Simulation summary

compound & space group & case & functional & remark & result \\
\hline
wurtzite BeO & - & silver interstitial (Ag(i)) & DFT-HSE06 & the guest may have taken a host atom's site & shortest Ag–O bond length, q = 0 2.02 Å; shortest Ag–O bond length, q = -1 2.02 Å \\
rhombohedral YOF & R-3m, rhombohedral & substitutional silver impurity at the yttrium site (Ag(Y)) & DFT-HSE06 & - & shortest Ag–O bond length, q = -2 2.39 Å; Δr(Ag) from the lattice site, q = -2 0.13 Å; shortest Ag–O bond length, q = -4 2.57 Å; Δr(Ag) from the lattice site, q = -4 0.83 Å \\
ferroelectric LiTaO3 & - & silver interstitial (Ag(i)) & DFT-HSE06 & the guest may have taken a host atom's site & shortest Ag–O bond length, q = +4 1.99 Å; shortest Ag–O bond length, q = +3 2.13 Å; shortest Ag–O bond length, q = +2 2.12 Å; shortest Ag–O bond length, q = +1 2.18 Å; shortest Ag–O bond length, q = 0 2.19 Å \\